Calculated properties

When zinc on the gallium site next to indium on the gallium site in GaN (charge 0, spin 1/2, about Cs symmetry, nucleus: N with 3 Ga at 1.94 to 1.95 Å and 1 Zn at 2.13 Å, with the most spin) is calculated with HSE06, the principal component of A(¹⁴N) with the smallest absolute value is -2.92 MHz, the ¹⁴N HFC principal value A_ii (second largest in magnitude) is -2.93 MHz, the largest-magnitude principal value of the ¹⁴N hyperfine tensor is 64.4 MHz and the part of the ¹⁴N hyperfine constant a_iso due to core-electron spin polarization is -23.0 MHz.
When the aqueous SiF3-OSiH3 + HF reaction (Si–O cleavage, SiO2 cluster model) (4 further explicit waters, etchant at 1 mol/L, associative path) is calculated with ωB97M-V/SMD//B3LYP-D4 (remark: this method missed its lab check), the Gibbs free energy of activation ΔG‡ at 25 °C for the greatest climb from the reactants or any previously reached minimum is 26.6 kJ mol⁻¹ and the log10 of the Eyring rate constant per bond (s⁻¹) at 25 °C and 1 M etchant is 8.1.
We ran HSE06 on r2SCAN geometries on an O atom (bonded to 3 Ga; 2.84 Å from the defect) at an O vacancy (charge +2; the missing O was bonded to 3 Ga and 1 Zn; nearest metals Zn at 2.3 Å, Ga at 2.4 Å, Ga at 2.5 Å, Ga at 2.6 Å and Ga at 3.2 Å) in amorphous Ga-Zn-O with Ga:Zn = 5:1 (remark: such values missed their lab check; a learned potential made the glass; includes a lasting rearrangement of the glass) and found that its ¹⁷O quadrupolar coupling constant C_Q is 5.61 MHz.
When gaseous C2F5CN (name: pentafluoropropionitrile) is calculated with G0W0@ωB97X-D3(BJ)//ωB97X-D3(BJ), the electron binding energy of occupied level 7, numbered downward from the highest with degenerate levels taken together is 17.5 eV and the electron binding energy of occupied level 8, numbered downward from the highest with degenerate levels taken together is 18.1 eV.
We ran rev-vdW-DF2 on the overall reaction TiI4 (g) + 3Si2H6 (g) → TiSi2 (s) + SiI4 (g) + 3H2 (g) + 3SiH4 (g) (remark: this method missed its lab check, putting depositions too far uphill) and found that its ΔE_elec of reaction is -0.59 eV, its ΔG_rxn (200 °C, each gas at 1 bar) is -1.95 eV, its ΔG_rxn (300 °C, each gas at 1 bar) is -2.20 eV and its ΔG_rxn (400 °C, each gas at 1 bar) is -2.44 eV.
When Ti interstitial in a-Mo2C (relaxed from the largest voids, mean over sites) is calculated with r²SCAN (remark: not checked against measurements; a learned potential made the glass), the solution energy with bulk titanium as the reference state is -0.10 eV.
When an O atom (in C2H7GaNO; bonded to H and Ga; accepting an H bond from O) of the adsorbed product of the step O-Ga(NMe2)2* + H2O → O-Ga(NMe2)(OH)* + HNMe2 (earlier: Ga(NMe2)3 monomer binds at O-H and loses NMe2 as HNMe2) on amorphous InGaZnO4 bearing 6.9 OH groups per square nanometer (coverage 0.86 per nm²) is calculated with PBEsol ΔSCF on r2SCAN+rVV10 geometries (remark: not checked against measurements; one small patch, and a learned potential made the glass; the surface is metastable, as it has a lower form; the product may have lower forms), the O 1s chemical shift referenced to the oxygen atom bonded to 2 H in the free H2O molecule is -3.10 eV.
We ran r2SCAN with half a core hole on an O atom (neighbours Ga at 1.86 Å (which has 5 O), Ga at 1.88 Å (5 O), Ga at 1.91 Å (5 O)) in amorphous In-Ga-Zn oxide (In:Ga:Zn = 1:4:1) (defect-free, quenched sample 7, 1 eV broadening, energy scale calibrated to ZnO's measured peak) (remark: not checked against measurements; a learned potential made the glass) and found that its O K-edge XANES peak cross-section (only peak) is 1.19 Mb.